Within WC, rhombohedral GaZr$_2$P in #166 is found to have a DOS near E$_F$ (about ±0.2 eV) of 0.322 states/eV per atom and a mean carrier speed at the Fermi energy of 3.522 10⁵ m/s.
Within r2SCAN+rVV10, monoclinic SnPdSeS$_2$ in #12 is found to have a volumetric mass density of 5.013 g/cm3, an average nearest-neighbor distance ⟨d$_{NN}$⟩ of 2.397 Å, an a-axis length of 14.87 Å, a unit-cell edge length b of 3.644 Å, a cell parameter along the c axis of 9.530 Å and a conventional unit-cell parameter β of 109.1 degrees.
Within N12, trigonal TiCrSi$_3$C$_5$ in #156 (+1% biaxial strain in the (0001) plane) is found to have a max. atomic spin moment m$_s$ of 1.903 μB, an E(ε) − E(0) of 2.883 meV per atom and a mean in-plane stress (negative in compression) of 4.336 GPa.
Within DFT (PBEsol), HfPdIn2 in P4/mmm is found to have a bulk elastic modulus of 122 GPa.
orthorhombic Ga$_2$IrSc in #63 (+3% uniaxial strain along [010]) was studied in vdW-DF2, where its DOS near E$_F$ (about ±0.2 eV) equals 0.723 states/eV per atom, its E(ε) − E(0) equals 3.938 meV per atom and its uniaxial stress (tension positive) equals 2.217 GPa.
tetragonal AuRb$_5$O$_2$Te in #123 was studied in HISS, where its bulk elastic modulus equals 23 GPa.
trigonal PdV$_2$BaO$_8$ in #147 (-2% biaxial strain in the (11-20) plane) was studied in DFT (PBEsol), where its total (electronic + ionic) dielectric constant equals 12.0.
monoclinic AlGa$_3$N$_3$Sb in #8 (-2.4% biaxial strain in the (001) plane) was studied in DFT (r2SCAN), where its calculated electronic band gap equals 0.00 eV.